First-principles data

When phosgenite-type lead bromocarbonate is calculated with HSE06, the calculated smallest valence-to-conduction band separation at the same k-point is 3.73 eV, the calculated E_g (with SOC) is 3.21 eV and the calculated direct gap E_g,dir with spin-orbit coupling included is 3.21 eV.
When CaAgSb (space group P63mc) is calculated with r2SCAN+rVV10, the nearest-neighbour Ag–Sb distance is 2.81 Å and the nearest-neighbour Ca–Ag distance is 3.10 Å.
When hexagonal Bi3Zr5N (space group P6_3/mcm, No. 193) is calculated with r2SCAN, the ρ × λ (worst axis) is 38.4 ×10⁻¹⁶ Ω m².
When tetragonal Pt2IrZr (space group P4/mmm, No. 123) is calculated with r2SCAN, the imaginary dielectric function ε_2 (interband only) at 0.5 eV is 17, the imaginary dielectric function ε_2 (interband only) at 0.75 eV is 26, the imaginary dielectric function ε_2 (interband only) at 1 eV is 24, the imaginary dielectric function ε_2 (interband only) at 1.25 eV is 26, the imaginary dielectric function ε_2 (interband only) at 1.5 eV is 25 and the imaginary dielectric function ε_2 (interband only) at 2 eV is 21.
When tetragonal CdRh2Th (space group P4/mmm, No. 123) is calculated with r2SCAN, the calculated E_g (with SOC) is 0.00 eV.
When rhombohedral KAlC2O6 (space group R-3, No. 148) is calculated with r2SCAN, the electron eff. mass (ab plane) is 1.2 m0 and the electron effective mass along [001] is 2.0 m0.
When monoclinic PaBaRb2Se4 (space group P2/m, No. 10) is calculated with r2SCAN+rVV10, the avg. Bader vol. (Rb) is 29.9 Å3, the avg. Bader vol. (Ba) is 27.7 Å3, the avg. Bader vol. (Pa) is 22.5 Å3 and the avg. Bader vol. (Se) is 41.7 Å3.
We ran r2SCAN+rVV10 on monoclinic MoNb4Co2Se12 (space group C2/m, No. 12) and found that its calculated band-gap energy is 0.00 eV.